DFT results

Calculations on orthorhombic MoWN2 (Pmm2, no. 25) (-1% [001] uniaxial strain) with MACE-MPA-0 (machine-learned potential) yield a volume of 9.8 Å³/atom.
With DFT (r2SCAN), we obtain for orthorhombic ScYLa2O6 (Amm2, no. 38) (remark: doubtful) a hole mass (harmonic mean over directions) of 1.237 m_e.
Calculations on trigonal MoHf3S8 (P-3m1, no. 164) with r2SCAN+rVV10 yield a formation energy of -1.55 eV/atom.
Calculations on tetragonal AlGaSeO6 (P-421m, no. 113) with PET-MAD-S 1.6 (machine-learned potential) (remark: without LO-TO splitting) yield a highest zone-center phonon of 833 cm-1.